First-principles data

crystal, system, functional, distance between Mo and its nearest neighbor C in the +1 charge state [Å], off-center displacement of Mo (charge state +1) [Å], distance between Mo and its nearest neighbor C in the 0 charge state [Å], off-center displacement of Mo (charge state 0) [Å]
beta-SiC, Mo at the Si position, r²SCAN, 2.00, 0.00, 2.04, 0.01